DFT results

HSE06 run on copper substituting for gallium near the interface of amorphous Al2O3 on amorphous InGa3Zn2O8, 0.4 Å from interface 1 in a-InGa3Zn2O8, coordinated by 4 O (remark: one site in one model; the glass itself may hold the carrier; not converged with the cell's size; includes rebonding) finished: vertical CTL (-2 → -1) referenced to the VBM of a-InGa3Zn2O8 = 1.20 eV, structural relaxation energy after vertical charging, q = -2 to q = -1 = 1.55 eV, mass-weighted distortion ΔQ (-1/-2) = 21.0 amu^½ Å
r2SCAN run on Ni at the Σ3 (111)[1-10] symmetric tilt grain boundary (coherent twin) in fcc Rh, substituting for Rh, 5.33 solute atoms per nm² finished: shortest Ni–Rh interatomic distance = 2.64 Å, Bader-analysis charge state of the nickel solute (negative = electrons gained) = 0.26 e, expansion normal to the boundary relative to the clean boundary = -0.07 Å
r2SCAN run on an N dangling bond (backed by three Al) with added F near the interface of Al2O3 on Al0.25Ga0.75N(0001), 1.3 Å into the Al0.25Ga0.75N from interface 2, the N face, (000-1), of Al0.25Ga0.75N against Al2O3 (remark: one site in one model; the site was built around H, so may be tight; a lower structure may be missing; not checked against measurements) finished: F binding energy (positive if bound) relative to interstitial F 5.1 Å into Al0.25Ga0.75N, Fermi level at the Al0.25Ga0.75N VBM = 2.60 eV
HSE06 (partly with r²SCAN force constants) + T-matrix and Boltzmann transport run on wurtzite AlN in P6_3mc, No. 186, Cr_Al, charge state 0, 3 unpaired spins, defect concentration 1e20 cm⁻³, isotropic average (remark: the same calculation in r2SCAN missed its lab check; leaves out scattering by the defect's spin or reorientation; from a small supercell, whose images affect the defect strongly; the force constants are rough) finished: κ_lat at room temperature with the defects modeled as pure mass disorder = 240 W/(m K), lattice thermal conductivity κL at room temperature including only the force-constant perturbation of the defect = 169 W/(m K)
HSE06 ΔSCF on r²SCAN+rVV10 geometries run on aminated m-HfO2(001) with 3.8 bridging NH2/nm² and 3.8 bridging OH/nm², C atom (in C6O6W; bonded to O and W, and to N of the surface) of reacted W(CO)6 (turned into C6H2NO6W (with NH2 from the slab, on Hf)), θ = 0.95 nm⁻² (remark: its lab check passed, but had no case like this; the surface is metastable, as it has a lower form; other products may be lower; less sure, as electrons probably drifted into a level that the hole pulls down) finished: C 1s BE (vs. E_vac of the adsorbate-free surface, one-point calibration to experiment) = 291.70 eV
r²SCAN+rVV10 run on β-Si3N4(0001) surface terminated with 6.0 NH2 and 6.0 NH per nm², band of the symmetric N-H stretch of weakly hydrogen-bonded NH2 bonded to Si (one mode per cell) at the reacting site after the step N-H* + RuCp2 → N-Ru(C5H5)* + CpH, simulation cell of 1.5 nm² (remark: the product may have lower forms) finished: mean bond length ⟨r⟩ of the stretching bonds = 1.013 Å, longitudinal interatomic force constant (Cartesian IFC) of the bond = 40.6 eV/Å², H···C hydrogen bond distance = 2.41 Å
LDA run on Ba,W-codoped polar orthorhombic ZrO2 (Pca2₁) with 6.25% Ba and 6.25% W on the cation sites, stress-free, one Zr28Ba2W2O64 SQS, most favourable unconstrained ferroelectric reversal path identified in a cell of 32 f.u. (remark: not checked against measurements; its saddle is one of uniform reversal) finished: polarization switching barrier = 6.3 meV per formula unit
r²SCAN+rVV10 with HSE06 band edges run on Al1 Sb1 in F-43m, No. 216, Re_Al, under the most favourable growth conditions for the dopant, Δμ_Re = -0.21 eV and Δμ_Al = -0.48 eV relative to the elemental phases (remark: not checked against measurements) finished: defect formation enthalpy with the Fermi energy at midgap = 3.69 eV
r²SCAN+rVV10 run on AlN:Ca,Hf (8.33 and 8.33 cat%, respectively), layered hexagonal structure with the layers fixed flat, in-plane cell vectors of the wurtzite phase's (0001) plane scaled by -1% biaxial strain, one special quasi-random Al40Ca4Hf4N48 cell finished: average QTAIM atomic charge of Al = 2.52 e, average QTAIM atomic charge of Ca = 1.35 e, average QTAIM atomic charge of Hf = 2.34 e, average QTAIM atomic charge of N = -2.40 e
HSE06-D3(BJ)//r²SCAN+rVV10 run on amorphous Ta2O5 with 4.7 OH per nm², etch step *Ta + *OH + HF(g) → *Ta-F + H2O(g) (HF turning OH into H2O), at a site with one Ta that starts bonded to O at 1.90, O at 1.90, O at 1.90, O at 2.04, O at 2.09 and O at 2.10 Å, 1.27 nm² cell (remark: not checked against measurements; a higher saddle may lie on the way; one patch of a glass that a learned potential made; the saddle covers only a later part of the step; the saddle covers only part of the step; the surface is metastable, as it has a lower form) finished: transition-state energy relative to the adsorbed products = 0.31 eV
optB86b-vdW on r²SCAN geometries run on C2 Si1 Ti3 in P6_3/mmc, No. 194, Y_Si (remark: not checked against measurements) finished: Y impurity formation energy, referenced to bulk Y and bulk Si = 2.03 eV
HSE06 on r²SCAN geometries run on a-InGaZnO (In:Ga:Zn = 4:1:1), Zn atom (bonded to 4 O; 2.54 Å from the defect) at an O vacancy with one H 3.6 Å away (charge -1; as H on metal; the missing O was bonded to 2 In, 1 Ga and 1 Zn; the metals nearest to the vacant site are Zn at 1.8 Å, In at 1.8 Å, Zn at 2.5 Å, In at 2.7 Å and In at 3.5 Å) (remark: such values missed their lab check; a learned potential made the glass; it may ionize in a larger cell; metals trap two of the electrons, and in HSE06 such forms are almost never as stable as charge +1) finished: C_Q (e²qQ/h) of ⁶⁷Zn = 43.8 MHz
B3LYP-D4/C-PCM run on third intermediate in the aqueous cleavage of the Si-O bond of Si(OSiH3)(OH)2-OH (a cluster model of SiO2) by HF2⁻ with NH4⁺, 3 further explicit waters, etchant at 1 mol/L, its parts already together, associative path; at this point: adduct finished: d(Si–O) for the bond to the leaving group = 1.888 Å, length of the new Si-F bond = 1.707 Å, bond angle between the newly attached and departing groups = 177 deg
r2SCAN run on diffusion of the pair of substitutional Cl and a vacancy on Si sites along the (011) twin boundary in MnP-type NiSi (remark: not checked against measurements) finished: energy change on moving the defect from bulk NiSi to the boundary (negative if energetically favourable) = -0.42 eV
HSE06 ΔSCF on r²SCAN+rVV10 geometries run on Cl–Si(111) (one Si–Cl bond per top-layer atom), surface Si atom (bonded to 3 Si, and to F of the adsorbate; 5.4 Å below the adsorbate-free surface's top heavy atom) beside reacted XeF2 (split into Xe (with no bond to the surface) and 2 × F (on Si)), θ = 0.87 nm⁻² (remark: its lab check passed, but had no case like this; other products may be lower) finished: Si 2p3/2 BE (vs. E_vac of the adsorbate-free surface, one-point calibration to experiment) = 106.40 eV, binding energy offset of the silicon 2p3/2 photoemission peak from the substrate's own peak = 1.17 eV
r2SCAN run on an extra O atom in amorphous Ni55W45, in one cell, at the most stable site, with nearby atoms W 2.02, W 2.07, W 2.09, W 2.12, W 2.20 Å away (remark: a learned potential made the glass) finished: O Bader charge = -1.28 e, approximate V̄_O per atom = 6.5 Å^3, maximum host-atom displacement (W atom) = 0.49 Å